Calculated properties

At the r²SCAN+rVV10 level, melt-quenched amorphous GaInSnZnOx (Ga:In:Sn:Zn = 32:24:24:20) (remark: a learned potential made the glass) shows a harmonic specific heat at 500 K of 0.487 J g⁻¹ K⁻¹ and a harmonic specific heat at 600 K of 0.502 J g⁻¹ K⁻¹.
According to r²SCAN+rVV10, amorphous Zr91Hf9 oxide (remark: a learned potential made the glass) has a harmonic specific heat at 100 K of 0.165 J g⁻¹ K⁻¹, a harmonic specific heat at 150 K of 0.262 J g⁻¹ K⁻¹, a harmonic specific heat at 200 K of 0.338 J g⁻¹ K⁻¹, a harmonic specific heat at 250 K of 0.393 J g⁻¹ K⁻¹, a harmonic specific heat at 300 K of 0.433 J g⁻¹ K⁻¹ and a harmonic specific heat at 400 K of 0.483 J g⁻¹ K⁻¹.
According to r²SCAN+rVV10, melt-quenched amorphous Sn-Zn-O (cation ratio Sn:Zn = 60:40) (remark: a learned potential made the glass) has a harmonic specific heat at 500 K of 0.475 J g⁻¹ K⁻¹ and a harmonic specific heat at 600 K of 0.489 J g⁻¹ K⁻¹.
According to r²SCAN, a-Fe–Ni–P (73 at.% Fe, 14 at.% Ni and 13 at.% P) (remark: a learned potential made the glass) has a harmonic specific heat at 100 K of 0.249 J g⁻¹ K⁻¹, a harmonic specific heat at 150 K of 0.338 J g⁻¹ K⁻¹, a harmonic specific heat at 200 K of 0.385 J g⁻¹ K⁻¹, a harmonic specific heat at 250 K of 0.412 J g⁻¹ K⁻¹, a harmonic specific heat at 300 K of 0.428 J g⁻¹ K⁻¹ and a harmonic specific heat at 400 K of 0.445 J g⁻¹ K⁻¹.
At the r²SCAN+rVV10 level, melt-quenched amorphous AlSiTiBaOx (Al:Si:Ti:Ba = 47:35:11:7) (remark: a learned potential made the glass) shows a harmonic specific heat at 500 K of 0.853 J g⁻¹ K⁻¹ and a harmonic specific heat at 600 K of 0.900 J g⁻¹ K⁻¹.
At the r²SCAN+rVV10 level, melt-quenched amorphous (Zr₀.₈₅Hf₀.₁₅)O₂ (remark: a learned potential made the glass) shows a harmonic specific heat at 500 K of 0.491 J g⁻¹ K⁻¹ and a harmonic specific heat at 600 K of 0.507 J g⁻¹ K⁻¹.
According to r²SCAN+rVV10, melt-quenched amorphous aluminum tungsten oxide (W/(Al+W) = 0.15) (remark: a learned potential made the glass) has a harmonic specific heat at 500 K of 0.728 J g⁻¹ K⁻¹ and a harmonic specific heat at 600 K of 0.765 J g⁻¹ K⁻¹.
According to r²SCAN+rVV10, amorphous As26Se41Te33 (remark: a learned potential made the glass) has a harmonic specific heat at 500 K of 0.262 J g⁻¹ K⁻¹ and a harmonic specific heat at 600 K of 0.263 J g⁻¹ K⁻¹.
At the r²SCAN+rVV10 level, melt-quenched amorphous GeS (atomic ratio Ge:S = 33.3:66.7) (remark: a learned potential made the glass) shows a harmonic specific heat at 100 K of 0.273 J g⁻¹ K⁻¹, a harmonic specific heat at 150 K of 0.363 J g⁻¹ K⁻¹, a harmonic specific heat at 200 K of 0.421 J g⁻¹ K⁻¹, a harmonic specific heat at 250 K of 0.458 J g⁻¹ K⁻¹, a harmonic specific heat at 300 K of 0.481 J g⁻¹ K⁻¹ and a harmonic specific heat at 400 K of 0.508 J g⁻¹ K⁻¹.
At the r²SCAN level, a-Fe–Co–B (76 at.% Fe, 8 at.% Co and 16 at.% B) (remark: a learned potential made the glass) shows a harmonic specific heat at 100 K of 0.229 J g⁻¹ K⁻¹, a harmonic specific heat at 150 K of 0.328 J g⁻¹ K⁻¹, a harmonic specific heat at 200 K of 0.386 J g⁻¹ K⁻¹, a harmonic specific heat at 250 K of 0.421 J g⁻¹ K⁻¹, a harmonic specific heat at 300 K of 0.444 J g⁻¹ K⁻¹ and a harmonic specific heat at 400 K of 0.470 J g⁻¹ K⁻¹.
At the r²SCAN+rVV10 level, amorphous Ge38As19Se43 (remark: a learned potential made the glass) shows a harmonic specific heat at 100 K of 0.223 J g⁻¹ K⁻¹, a harmonic specific heat at 150 K of 0.270 J g⁻¹ K⁻¹, a harmonic specific heat at 200 K of 0.293 J g⁻¹ K⁻¹, a harmonic specific heat at 250 K of 0.305 J g⁻¹ K⁻¹, a harmonic specific heat at 300 K of 0.312 J g⁻¹ K⁻¹ and a harmonic specific heat at 400 K of 0.319 J g⁻¹ K⁻¹.
According to r²SCAN+rVV10, melt-quenched amorphous BaTiO (atomic ratio Ba:Ti:O = 20:20:60) (remark: a learned potential made the glass) has a harmonic specific heat at 500 K of 0.483 J g⁻¹ K⁻¹ and a harmonic specific heat at 600 K of 0.497 J g⁻¹ K⁻¹.
According to r²SCAN+rVV10, melt-quenched amorphous Zn-In-Ga-O (cation ratio Zn:In:Ga = 35:33:32) (remark: a learned potential made the glass) has a harmonic specific heat at 500 K of 0.503 J g⁻¹ K⁻¹ and a harmonic specific heat at 600 K of 0.518 J g⁻¹ K⁻¹.
At the r²SCAN+rVV10 level, melt-quenched amorphous TiHfAlOx (Ti:Hf:Al = 50:33:17) (remark: a learned potential made the glass) shows a harmonic specific heat at 500 K of 0.541 J g⁻¹ K⁻¹ and a harmonic specific heat at 600 K of 0.562 J g⁻¹ K⁻¹.
At the r²SCAN level, a-Zr–Al–Cu (63 at.% Zr, 22 at.% Al and 15 at.% Cu) (remark: a learned potential made the glass) shows a harmonic specific heat at 500 K of 0.334 J g⁻¹ K⁻¹ and a harmonic specific heat at 600 K of 0.337 J g⁻¹ K⁻¹.
According to r²SCAN+rVV10, melt-quenched amorphous Si–Te (37 at.% Si and 63 at.% Te) (remark: a learned potential made the glass) has a harmonic specific heat at 500 K of 0.266 J g⁻¹ K⁻¹ and a harmonic specific heat at 600 K of 0.268 J g⁻¹ K⁻¹.
According to r²SCAN+rVV10, melt-quenched amorphous Ge–Se–S (39 at.% Ge, 53 at.% Se and 8 at.% S) (remark: a learned potential made the glass) has a harmonic specific heat at 100 K of 0.226 J g⁻¹ K⁻¹, a harmonic specific heat at 150 K of 0.275 J g⁻¹ K⁻¹, a harmonic specific heat at 200 K of 0.300 J g⁻¹ K⁻¹, a harmonic specific heat at 250 K of 0.314 J g⁻¹ K⁻¹, a harmonic specific heat at 300 K of 0.322 J g⁻¹ K⁻¹ and a harmonic specific heat at 400 K of 0.331 J g⁻¹ K⁻¹.
At the r²SCAN+rVV10 level, melt-quenched amorphous Hf-Zr-Mg-Sr-O-N (cation ratio Hf:Zr:Mg:Sr = 46:34:12:8, N/(N+O) = 0.06) (remark: a learned potential made the glass) shows a harmonic specific heat at 100 K of 0.142 J g⁻¹ K⁻¹, a harmonic specific heat at 150 K of 0.216 J g⁻¹ K⁻¹, a harmonic specific heat at 200 K of 0.274 J g⁻¹ K⁻¹, a harmonic specific heat at 250 K of 0.316 J g⁻¹ K⁻¹, a harmonic specific heat at 300 K of 0.347 J g⁻¹ K⁻¹ and a harmonic specific heat at 400 K of 0.386 J g⁻¹ K⁻¹.
According to r²SCAN+rVV10, melt-quenched amorphous BN (atomic ratio B:N = 60:40, ρ = 2.316 g/cm³) (remark: a learned potential made the glass) has a harmonic specific heat at 500 K of 1.40 J g⁻¹ K⁻¹ and a harmonic specific heat at 600 K of 1.55 J g⁻¹ K⁻¹.
At the r²SCAN+rVV10 level, melt-quenched amorphous gallium tin oxide (Sn/(Ga+Sn) = 0.13) (remark: a learned potential made the glass) shows a harmonic specific heat at 100 K of 0.190 J g⁻¹ K⁻¹, a harmonic specific heat at 150 K of 0.288 J g⁻¹ K⁻¹, a harmonic specific heat at 200 K of 0.365 J g⁻¹ K⁻¹, a harmonic specific heat at 250 K of 0.424 J g⁻¹ K⁻¹, a harmonic specific heat at 300 K of 0.468 J g⁻¹ K⁻¹ and a harmonic specific heat at 400 K of 0.526 J g⁻¹ K⁻¹.
According to r²SCAN+rVV10, melt-quenched amorphous Zr-Sr-O-N (cation ratio Zr:Sr = 53:47, N/(N+O) = 0.17) (remark: a learned potential made the glass) has a harmonic specific heat at 500 K of 0.493 J g⁻¹ K⁻¹ and a harmonic specific heat at 600 K of 0.506 J g⁻¹ K⁻¹.
According to r²SCAN+rVV10, amorphous B45Si32N23 at 2.459 g/cm³ (remark: a learned potential made the glass; the alloy has partly unmixed) has a harmonic specific heat at 100 K of 0.229 J g⁻¹ K⁻¹, a harmonic specific heat at 150 K of 0.412 J g⁻¹ K⁻¹, a harmonic specific heat at 200 K of 0.579 J g⁻¹ K⁻¹, a harmonic specific heat at 250 K of 0.722 J g⁻¹ K⁻¹, a harmonic specific heat at 300 K of 0.841 J g⁻¹ K⁻¹ and a harmonic specific heat at 400 K of 1.02 J g⁻¹ K⁻¹.
At the r²SCAN+rVV10 level, melt-quenched amorphous Ge–As–Te–Se (34 at.% Ge, 26 at.% As, 9 at.% Te and 31 at.% Se) (remark: a learned potential made the glass) shows a harmonic specific heat at 500 K of 0.305 J g⁻¹ K⁻¹ and a harmonic specific heat at 600 K of 0.307 J g⁻¹ K⁻¹.
At the r²SCAN+rVV10 level, melt-quenched amorphous TiNbSiOx (Ti:Nb:Si = 43:29:28) (remark: a learned potential made the glass) shows a harmonic specific heat at 100 K of 0.229 J g⁻¹ K⁻¹, a harmonic specific heat at 150 K of 0.358 J g⁻¹ K⁻¹, a harmonic specific heat at 200 K of 0.461 J g⁻¹ K⁻¹, a harmonic specific heat at 250 K of 0.542 J g⁻¹ K⁻¹, a harmonic specific heat at 300 K of 0.604 J g⁻¹ K⁻¹ and a harmonic specific heat at 400 K of 0.691 J g⁻¹ K⁻¹.
At the r²SCAN+rVV10 level, melt-quenched amorphous LaAlZrOx (La:Al:Zr = 51:34:15) (remark: a learned potential made the glass) shows a harmonic specific heat at 100 K of 0.184 J g⁻¹ K⁻¹, a harmonic specific heat at 150 K of 0.270 J g⁻¹ K⁻¹, a harmonic specific heat at 200 K of 0.333 J g⁻¹ K⁻¹, a harmonic specific heat at 250 K of 0.380 J g⁻¹ K⁻¹, a harmonic specific heat at 300 K of 0.415 J g⁻¹ K⁻¹ and a harmonic specific heat at 400 K of 0.459 J g⁻¹ K⁻¹.
At the r²SCAN+rVV10 level, melt-quenched amorphous ZnSiSnOx (Zn:Si:Sn = 75:17:8) (remark: a learned potential made the glass) shows a harmonic specific heat at 100 K of 0.234 J g⁻¹ K⁻¹, a harmonic specific heat at 150 K of 0.332 J g⁻¹ K⁻¹, a harmonic specific heat at 200 K of 0.408 J g⁻¹ K⁻¹, a harmonic specific heat at 250 K of 0.464 J g⁻¹ K⁻¹, a harmonic specific heat at 300 K of 0.507 J g⁻¹ K⁻¹ and a harmonic specific heat at 400 K of 0.563 J g⁻¹ K⁻¹.
At the r²SCAN+rVV10 level, amorphous Sb38S62 (remark: a learned potential made the glass) shows a harmonic specific heat at 100 K of 0.230 J g⁻¹ K⁻¹, a harmonic specific heat at 150 K of 0.288 J g⁻¹ K⁻¹, a harmonic specific heat at 200 K of 0.320 J g⁻¹ K⁻¹, a harmonic specific heat at 250 K of 0.338 J g⁻¹ K⁻¹, a harmonic specific heat at 300 K of 0.349 J g⁻¹ K⁻¹ and a harmonic specific heat at 400 K of 0.360 J g⁻¹ K⁻¹.
According to r²SCAN, amorphous Co42Fe23B21Si14 (remark: a learned potential made the glass) has a harmonic specific heat at 500 K of 0.532 J g⁻¹ K⁻¹ and a harmonic specific heat at 600 K of 0.544 J g⁻¹ K⁻¹.
At the r²SCAN+rVV10 level, melt-quenched amorphous AlPSiLaOx (Al:P:Si:La = 56:24:13:7) (remark: a learned potential made the glass) shows a harmonic specific heat at 100 K of 0.236 J g⁻¹ K⁻¹, a harmonic specific heat at 150 K of 0.376 J g⁻¹ K⁻¹, a harmonic specific heat at 200 K of 0.496 J g⁻¹ K⁻¹, a harmonic specific heat at 250 K of 0.596 J g⁻¹ K⁻¹, a harmonic specific heat at 300 K of 0.677 J g⁻¹ K⁻¹ and a harmonic specific heat at 400 K of 0.795 J g⁻¹ K⁻¹.
At the r²SCAN level, a-Fe–Co–B (76 at.% Fe, 14 at.% Co and 10 at.% B) (remark: a learned potential made the glass; some cells are partly ordered) shows a harmonic specific heat at 100 K of 0.234 J g⁻¹ K⁻¹, a harmonic specific heat at 150 K of 0.327 J g⁻¹ K⁻¹, a harmonic specific heat at 200 K of 0.379 J g⁻¹ K⁻¹, a harmonic specific heat at 250 K of 0.409 J g⁻¹ K⁻¹, a harmonic specific heat at 300 K of 0.428 J g⁻¹ K⁻¹ and a harmonic specific heat at 400 K of 0.449 J g⁻¹ K⁻¹.
According to r²SCAN+rVV10, melt-quenched amorphous InGeSnSiOx (In:Ge:Sn:Si = 43:22:19:16) (remark: a learned potential made the glass) has a harmonic specific heat at 100 K of 0.179 J g⁻¹ K⁻¹, a harmonic specific heat at 150 K of 0.263 J g⁻¹ K⁻¹, a harmonic specific heat at 200 K of 0.329 J g⁻¹ K⁻¹, a harmonic specific heat at 250 K of 0.379 J g⁻¹ K⁻¹, a harmonic specific heat at 300 K of 0.418 J g⁻¹ K⁻¹ and a harmonic specific heat at 400 K of 0.470 J g⁻¹ K⁻¹.
According to r²SCAN+rVV10, melt-quenched amorphous SnGaZnOx (Sn:Ga:Zn = 46:35:19) (remark: a learned potential made the glass) has a harmonic specific heat at 100 K of 0.178 J g⁻¹ K⁻¹, a harmonic specific heat at 150 K of 0.266 J g⁻¹ K⁻¹, a harmonic specific heat at 200 K of 0.334 J g⁻¹ K⁻¹, a harmonic specific heat at 250 K of 0.385 J g⁻¹ K⁻¹, a harmonic specific heat at 300 K of 0.423 J g⁻¹ K⁻¹ and a harmonic specific heat at 400 K of 0.471 J g⁻¹ K⁻¹.